DFT results

DFT (PBEsol) gives HfTiW2O8 (space group P1) a mean distance from Ti to its 7 nearest neighbours of 2.068 Å.